Calculated properties

crystal, system, theory, remark, initial-state chemical shift of the O 1s binding energy from its mean in the defect-free film [eV], initial-state O 1s core-level binding energy shift relative to the same atom in the defect-free structure [eV]
amorphous Ga-Zn-O with Ga:Zn = 5:1, "O atom (bonded to 3 Ga; 2.94 Å from the defect) at an O vacancy holding one H (charge +1; as H on metal; the missing O was bonded to 2 Ga and 1 Zn; nearest metals Ga at 1.8 Å, Ga at 2.2 Å, Zn at 2.4 Å, Ga at 2.9 Å and Ga at 3.1 Å)", r2SCAN meta-GGA, "not checked against measurements; a learned potential made the glass; without the cell's charged background, about 0.2 eV higher per unit of positive charge; with the core hole its sign may differ", 0.61, 0.01
amorphous In-Ga-Zn oxide (In:Ga:Zn = 1:2:1), "O atom (bonded to 2 Ga and 1 Zn; 2.81 Å from the defect) at interstitial H (charge +1; as a hydroxyl; nearest metals Ga at 2.3 Å, In at 2.6 Å, Ga at 2.8 Å, Ga at 2.8 Å and Ga at 2.9 Å)", r2SCAN meta-GGA, "not checked against measurements; a learned potential made the glass; without the cell's charged background, about 0.2 eV higher per unit of positive charge; with the core hole its sign may differ", 0.44, 0.22